Calculated properties

Mo (110), bare, MoCl5 adsorbed on a full inhibitor layer of butanethiol (bound by BuSH → C4H9S* + ½ H2; 5.9 per nm²), A = 1.54 nm² per cell by r2SCAN+rVV10 (remark: it binds more strongly between the inhibitors; the adsorbed precursor is ionized, so this holds only at about one per cell) → shortest distance from the molecule's Mo to an inhibitor's H 2.75 angstrom, height of the precursor Mo atom above the topmost heavy atom of the undisturbed layer 2.9 angstrom, net charge of the adsorbed molecule by Bader charge analysis -0.74 e